Computed values

Rh in Fm-3m, intrinsic stacking fault on (111), under 2% compressive biaxial strain in the plane | PBEsol on r2SCAN geometries (remark: not checked against measurements) | fault energy per unit area: 242 mJ/m²
GaP in F-43m, coherent twin boundary on (111), a rotation twin, under 2% compressive biaxial strain in the plane | LDA on r2SCAN geometries (remark: not checked against measurements) | fault energy per unit area: 7.3 mJ/m²
AlAs in F-43m, inclusion of four hexagonally stacked layers on (111), both faces together | PBEsol on r2SCAN geometries (remark: not checked against measurements) | fault energy per unit area: 40.4 mJ/m²
hexagonal BN in P6<sub>3</sub>mc, Holt IDB on the (10-10) plane | HSE06 on r2SCAN geometries (remark: not checked against measurements) | fault energy per unit area: 5509 mJ/m²
cubic Ir in Fm-3m, (111) CTB, 2% biaxial tensile strain in the plane | PBEsol on r2SCAN geometries (remark: not checked against measurements) | fault energy per unit area: 154 mJ/m²
hexagonal Zn in P6<sub>3</sub>/mmc, twin-like I3 (T2) stacking fault on (0001) planes | LDA on r2SCAN geometries (remark: not checked against measurements) | fault energy per unit area: 113 mJ/m²
hexagonal BeO in P6<sub>3</sub>mc, inversion boundary (IDB* model) with (10-10) boundary plane, stretched by 3% perpendicular to the plane, with the work term for that constant stress included | LDA on r2SCAN geometries (remark: not checked against measurements) | fault energy per unit area: 214 mJ/m²
Si in Fd-3m, intrinsic stacking fault on (111), under 3% tensile strain along the plane's normal, counting the work against that constant stress | HSE06 on r2SCAN geometries (remark: not checked against measurements) | fault energy per unit area: 33.9 mJ/m²
hexagonal InN in P6<sub>3</sub>mc, inversion boundary (IDB* model) with (10-10) boundary plane, hole concentration 2×10²⁰ cm⁻³ | HSE06 on r2SCAN geometries (remark: not checked against measurements; the cell has little or no gap) | fault energy per unit area: 194 mJ/m²
cubic ZnTe in F-43m, (111) ISF, 2×10²⁰ e⁻/cm³ in the conduction band | PBEsol on r2SCAN geometries (remark: not checked against measurements) | fault energy per unit area: 22.2 mJ/m²
HfC in Fm-3m, coherent twin boundary through the anions on (111) | RPBE on r2SCAN geometries (remark: not checked against measurements) | fault energy per unit area: 1713 mJ/m²
TiAl in P4/mmm, superlattice intrinsic stacking fault on (111), with a shift of 1/6[11-2], under 2% compressive biaxial strain in the plane | PBEsol on r2SCAN geometries (remark: the same calculation in r2SCAN missed its lab check) | fault energy per unit area: 183 mJ/m²